Calculated properties

| compound | space group | system | method | remark | result |
|---|---|---|---|---|---|
| cubic K2ReCl6 | - | - | r²SCAN with spin–orbit coupling | - | orbital moments (spins along c, Re) -0.108 μB; orbital moments (spins along c, Cl) 0.010 μB; orbital moments (spins along [110], Re) -0.110 μB; orbital moments (spins along [110], Cl) 0.010 μB |
| Cs2AgBiCl6 double perovskite | - | geometry optimized at the r²SCAN+rVV10 level | G0W0@HSE06 | - | calculated least direct gap 4.99 eV |
| Rb6Co3Cl14 | P1 | - | r²SCAN+U+rVV10 | - | nearest neighbours (Co–Cl) 2.17 Å; nearest neighbours (Rb–Cl) 3.14 Å |
| La2Zr2O7 pyrochlore | - | Al replacing Zr (Al_Zr), optimal growth conditions for forming the defect | r²SCAN with HSE06 band edges | - | formation energy with Fermi level at valence band top (charge +2) -0.05 eV |
| Ti2Fe2Zn | Immm | - | r²SCAN with spin–orbit coupling | - | magnetic anisotropy constant 0.089 MJ/m³; magnetic anisotropy energy 0.020 meV per magnetic atom; magnetic anisotropy field 0.92 T; magnetic hardness parameter 1.37 |
| Rb6Si2O7 | P21/c | calculated at 300 K | r2SCAN | - | lattice thermal conductivity (a) 0.77 W/(m K) |
| Y3Co2Pt | P4/mmm | - | r²SCAN with spin–orbit coupling | - | orbital moments (spins along [110], Pt) 0.017 μB; orbital moments (spins along [110], Co) 0.058 μB |
| La3IrPd | C2/m | - | r2SCAN | - | field gradient Vzz (Ir) -11.3 ×10²¹ V/m²; field gradient's asymmetry (Ir) 0.74; quadrupole coupling size (Ir) 223 MHz; highest NQR line (Ir) 121 MHz |
| Y2FeAuC | P4/mmm | - | r²SCAN with spin–orbit coupling | - | orbital moments (spins along c, Au) -0.014 μB; orbital moments (spins along a, Fe) 0.020 μB |
| Tl2VCl6 | I4/mmm | - | r²SCAN+U+rVV10 | - | effective density of valence states at 300 K 1.9e+20 per cm³; distance to the next valence band of its spin 0.00 eV; distance to the valence top of the other spin 0.29 eV |
| Au2Ga2Se3S | C2 | - | r2SCAN | - | field gradient Vzz (Au) -38.6 ×10²¹ V/m²; field gradient's asymmetry (Au) 0.26; quadrupole coupling size (Au) 511 MHz; highest NQR line (Au) 258 MHz |
| MnCr2F8 | I-42m | - | r²SCAN+U | - | rms displacement at 298 K (Mn, c) 0.101 Å; rms displacement at 298 K (Mn, perpendicular to c) 0.082 Å; rms displacement at 298 K (Cr, c) 0.077 Å; rms displacement at 298 K (Cr, perpendicular to c) 0.066 Å; rms displacement at 298 K (F, c) 0.097 Å; rms displacement at 298 K (F, perpendicular to c) 0.103 Å |
| CuAu2F8 | P-1 | - | r²SCAN+U+rVV10 | - | field gradient Vzz (Au) -30.3 ×10²¹ V/m²; field gradient's asymmetry (Au) 0.09 |
| AgMgGaTe3 | Cm | - | r²SCAN+rVV10 | - | rms displacement along one axis at 298 K (Ag) 0.179 Å; rms displacement along one axis at 298 K (Mg) 0.145 Å; rms displacement along one axis at 298 K (Ga) 0.127 Å; rms displacement along one axis at 298 K (Te) 0.131 Å |
| 2H-MoS2 | - | pair made of Nb replacing Mo and H at an interstitial site (Nb_Mo–H_i) | HSE06 | at or just beyond a band edge in HSE06 | transition level above valence band (0/-1) 1.39 eV; transition level below conduction band (0/-1) -0.06 eV |
| Mg6IrPt2 | P-3m1 | Mössbauer hyperfine parameters of 193Ir | r2SCAN | - | quadrupole splitting (Ir) 0.52 mm/s; field gradient Vzz (Ir) 3.38 ×10²¹ V/m²; field gradient's asymmetry (Ir) 0.00 |